Calculated properties

| crystal | space group | system | theory | remark | result | experimental value |
|---|---|---|---|---|---|---|
| cubic BaO3Zr | - | neutral barium vacancy, 40-atom cell, chemical potentials of the pure elements | r2SCAN meta-GGA | - | formation enthalpy 9.51 eV | - |
| rocksalt PbS | - | neutral oxygen interstitial, 32-atom simulation cell, S-rich chemical potentials | r2SCAN meta-GGA | doubtful: it includes the strain energy of another functional's geometry | formation enthalpy -0.20 eV | - |
| rutile O2Ti | #136 | (100)-oriented surface, 6.9 Å thick film | rSCAN | - | E_vac − E_CBM 5.71 eV | O2Ti (rutile, P42/mnm): electron affinity 4 eV |
| monoclinic C5GeSi5Sn | #8 | - | PET-OMat-S (machine-learned potential) | - | bulk modulus 156 GPa | - |